Computed values

| formula | system | method | remark | result |
|---|---|---|---|---|
| Sc/P co-doped tetragonal Hf₀.₅Zr₀.₅O₂ (P42/nmc) with 9.38% Sc and 9.38% P on the cation sites | fully relaxed, single Hf₁₃Zr₁₃Sc₃P₃O₆₄ SQS | HSE06 on r2SCAN+rVV10 geometries | not checked against measurements; the tetragonal cell is distorted, and is tetragonal only on average | calculated E_g (counting any defect levels) 5.68 eV |
| (001) BaTiO₃/BaZrO₃ perovskite SL | 1/1 superlattice, fully relaxed, space group Amm2 | HSE06 on r2SCAN+rVV10 geometries | not checked against measurements | calculated E_g 4.33 eV |
| layered hexagonal (held flat) AlN with In on 8.33% of the cation sites and Gd on 8.33% of the cation sites | stress-free, one quasi-random Al40In4Gd4N48 cell | HSE06 on r2SCAN+rVV10 geometries | this method missed its lab check; 4f levels left out | calculated E_g (counting any defect levels) 3.49 eV |
| polar orthorhombic (Pca21) ZrO2 with Sc on 12.5% of the cation sites and Mo on 6.25% of the cation sites | stress-free, one quasi-random Zr26Sc4Mo2O64 cell, uniform polarization reversal through the tetragonal structure | HSE06 on r2SCAN+rVV10 geometries | - | calculated E_g (at the transition state) 3.30 eV |
| Y–Gd co-doped polar o-phase HfO₂ (Pca2_1) with Y on 6.25% and Gd on 6.25% of cation sites, compensated by vacancies on 3.12% of O sites | fully relaxed, single Hf₂₈Y₂Gd₂O₆₂ SQS | HSE06 on r2SCAN+rVV10 geometries | not checked against measurements; 4f levels left out | calculated E_g (counting any defect levels) 5.34 eV |
| antipolar orthorhombic (Pbca) HfO2 with Si on 6.25% of the cation sites and Ce on 6.25% of the cation sites | stress-free, one quasi-random Hf28Si2Ce2O64 cell | LDA | not checked against measurements | calculated E_g (counting any defect levels) 1.97 eV |
| perovskite SrZrO3 with 1 Al for Zr and 1 F for O in 8 formula units | lowest arrangement found, stress-free, space group P1 | PBEsol | not checked against measurements | calculated E_g 3.62 eV |
| wurtzite AlN with Sr on 12.5% of the cation sites and Ti on 12.5% of the cation sites | stress-free, one quasi-random Al36Sr6Ti6N48 cell, lowest unconstrained path found for polarization reversal in 48 formula units | HSE06 on r2SCAN+rVV10 geometries | - | calculated E_g (at the transition state) 2.75 eV |